First-principles data

Calculations on a Cl atom (in Cl3Hf; bonded to Hf, and to Hf of the surface; one of 2 alike) of reacted HfCl4 (split into Cl3Hf (on Hf and O) and Cl (on Hf)) on monoclinic HfO2(-111) hydroxylated to 2.3 bridged and 2.3 terminal OH groups/nm² (0.76 nm⁻² coverage) with HSE06 ΔSCF on r2SCAN+rVV10 geometries (remark: not checked against measurements; other products may be lower) yield a Cl 2p3/2 core-electron binding energy shift (ΔCEBE) relative to Cl bound to Hf in an isolated HfCl4 molecule of -2.30 eV. Calculations on the (0001) surface of AlN, three quarters of its topmost aluminum atoms capped by NH2 and the remainder by NH3, after exchanging 9.0 NH2 per square nanometer for fluorine (1.00 nm² surface cell) with RPBE//r2SCAN+rVV10 (remark: the polar slab has an unscreened field) yield a modification-induced vacuum level shift, measured against the potential deep inside the slab of 1.73 eV. With r2SCAN ΔSCF, we obtain for an O atom (neighbours Ga at 1.82 Å (which has 4 O), Zn at 1.92 Å (4 O), In at 2.15 Å (4 O); 2.68 Å from the defect) at an O vacancy (charge +2; the missing O was bonded to 2 Ga and 1 Zn; nearest metals Zn at 2.6 Å, Ga at 3.0 Å, Zn at 3.1 Å, Ga at 3.1 Å and In at 3.1 Å) in amorphous 1:1:4 indium-gallium-zinc oxide (remark: not checked against measurements; a learned potential made the glass; includes a lasting rearrangement of the glass; without the cell's charged background, about 0.2 eV higher per unit of positive charge) an oxygen 1s core-level binding energy minus its mean value in the film without defects of 0.21 eV. Calculations on the nearest metal to an H on metal at an O vacancy holding one H (charge +1) in amorphous In-Ga-O with In:Ga = 2:1 with LAK ΔSCF on r2SCAN geometries (remark: not checked against measurements; a learned potential made the glass; without the cell's charged background, about 0.2 eV higher per unit of positive charge; some sites include a lasting rearrangement of the glass) yield an average In 3d chemical shift at 4 indium sites from the mean indium binding energy in the defect-free film of 0.07 eV, a ΔE_B(In 3d) relative to the In average in the defect-free film (minimum of 4 In sites) of -0.29 eV and an In 3d chemical shift with respect to the average In 3d binding energy in the defect-free film, highest of 4 sites where that atom is indium of 0.46 eV. Calculations on *MoOBr3 → *MoOBr2 + *Br on Mo3Si(110) (Si-terminated) with harmonic transition-state theory on optB88-vdW//rev-vdW-DF2 (remark: the same calculation in rev-vdW-DF2 missed its lab check on barriers; no saddle, as the path falls straight to the products) yield a log10 k_fwd (s⁻¹) at 200 °C of 12.9, a log10 k_fwd (s⁻¹) at 300 °C of 12.9, a log10 k_fwd (s⁻¹) at 400 °C of 12.9 and a log10 of the reverse rate constant in s⁻¹ at 300 °C, per site at unit coverages of 10.3. Calculations on the H_i defect in cuprite red copper oxide (ground-state configuration along the migration path) with GGA-PBEsol (remark: not checked against measurements) yield a lowest principal value of the elastic dipole tensor for q = +1, E_F = E_VBM (positive = expansive) of 0.3 eV, an intermediate principal double-force moment of the defect (elastic dipole, positive = expansive), charge +1, Fermi level at the top of the valence band of 0.3 eV and an elastic dipole tensor, max. principal value (q = +1, E_F at VBM, > 0 for expansion) of 1.4 eV. With r2SCAN with half a core hole, we obtain for an O atom (neighbours Zn at 1.91 Å (which has 4 O), In at 2.03 Å (4 O), In at 2.12 Å (5 O)) in amorphous 3:1:2 indium-gallium-zinc oxide (quenched structure 3, no defects, broadening of 1 eV, energy axis shifted so the ZnO peak matches experiment) (remark: not checked against measurements; a learned potential made the glass) an O K-edge XAS peak cross-section (1st of 3 peaks) of 0.95 Mb, a cross section at the 2nd of 3 maxima in the O K-edge NEXAFS of 0.96 Mb and an O K-edge XANES intensity at the top of peak 3 of 3 (as a cross section) of 0.53 Mb. Calculations on tetragonal (P42/nmc) ZrO2 with Al on 3.12% of the cation sites, Y on 3.12% of the cation sites and compensating vacancies on 1.56% of the O sites (stress-free, one quasi-random Zr30AlYO63 cell) with r²SCAN (remark: the same calculation in r2SCAN+rVV10 missed its lab check) yield an energy referenced to the polar Pca21 structure of -1.4 meV per formula unit. Calculations on the gas-phase ion-pair formation e⁻ + c-C4H3F5 → C4H2F5⁺ (SMILES FC1[CH]C(F)(F)C1(F)F) (rearranged) + H⁻ + e⁻ (parent molecule: 1,1,2,2,3-pentafluorocyclobutane) with PBE0-D3(BJ)//ωB97X-D3(BJ) (remark: not checked against measurements) yield a thermodynamic threshold (T = 0 K) of 11.69 eV. With scalar-relativistic LDA, we obtain for a pair of neutral Ni and Br atoms in vacuum (lowest state found, referenced to the free atoms) (remark: not checked against measurements) a two-body interaction energy at 0.6 Å separation of 861.2 eV, a two-body interaction energy at 0.7 Å separation of 500.6 eV, a two-body interaction energy at 0.8 Å separation of 287.4 eV, a two-body interaction energy at 0.9 Å separation of 164.1 eV, a two-body interaction energy at 1 Å separation of 96.40 eV and a two-body interaction energy at 1.1 Å separation of 57.76 eV. Calculations on the reaction [C2H3O2]* + Hf(MeCp)2Me2 → Me* + [C2H3O2]Hf(MeCp)2Me (Hf(MeCp)2Me2 = dimethylbis(methylcyclopentadienyl)hafnium) at a full inhibitor layer of acetic acid (bound by AcOH + OH* → C2H3O2* + H2O; 3.4 per nm²), less one molecule per cell, on OH-terminated amorphous SiO2 (4.1 OH nm⁻²) (10 Pa gas pressure, 1.45 nm² cell) with transition-state theory on optB88-vdW//r2SCAN+rVV10 (remark: not checked against measurements; from a constrained structure, not a true saddle; one patch of a glass that a learned potential made; the slab has a lower form; with estimated vibrations) yield a log10 of the forward rate constant from the adsorbed state (s⁻¹) at 250 °C of -0.2. With PBE0-D3(BJ)//ωB97X-D3(BJ), we obtain for the gas-phase ligand exchange GeCl4 + AlI3 → GeCl3I + AlClI2 (remark: not checked against measurements) an activation enthalpy ΔH‡ at 298 K for the singlet pathway from isolated reactants of 24.5 kJ mol⁻¹. With rev-vdW-DF2, we obtain for the surface reaction SiHF2_ads → SiHF_ads + F_ads on single-crystal W(110) (remark: not checked against measurements) a ΔE_rxn (species adsorbed separately) of -0.08 eV. Calculations on molecular N2 at an interstitial site in a-InGaZnO4 (averaged over sites adjacent to voids, E_F at the CBM, relative to N2 gas) with HISS (remark: a learned potential made the glass; not checked against measurements; without dispersion) yield a defect formation energy, q = 0 of 1.07 eV. With r²SCAN, we obtain for strontium-doped Hf0.5Zr0.5O2 in the polar Pca2_1 phase, Sr on 9.38% of cation sites with compensating V_O on 4.69% of O sites (zero stress, single Zr15Hf14Sr3O61 SQS, single domain, axis 1 ∥ long axis, axis 3 ∥ P (fluorite reference)) (remark: not checked against measurements) a d33 piezoelectric coefficient of -2.6 pm/V, a d31 piezoelectric coefficient of -0.7 pm/V, a d32 piezoelectric coefficient of -2.7 pm/V, a d15 piezoelectric coefficient of 3.1 pm/V, a d24 piezoelectric coefficient of 9.1 pm/V and a clamped-film piezoelectric coefficient d33,f along c of -3.63 pm/V. With r2SCAN+rVV10//rev-vdW-DF2, we obtain for Al(N(CH3)2)Cl2/γ-TiAl(110) (Al termination) (remark: the same calculation in rev-vdW-DF2 missed its lab check on binding energies; the slab's lower magnetic state isn't used) a harmonic ΔG_ads at 200 °C, 10 Pa of -1.19 eV, a harmonic ΔG_ads at 300 °C, 10 Pa of -0.90 eV and a harmonic ΔG_ads at 400 °C, 10 Pa of -0.62 eV.